First-principles data

r2SCAN meta-GGA predicts that Zr2SnC MAX phase (P63/mmc) (r2SCAN structure) has a ρλ along the a axis at constant λ of 12.4 ×10⁻¹⁶ Ω m², a c-axis ρ₀λ figure of merit in the constant-mean-free-path approximation of 23.6 ×10⁻¹⁶ Ω m² and a ρ×λ figure of merit (constant mean free path, from the isotropic average of the conductivity tensor) of 14.8 ×10⁻¹⁶ Ω m².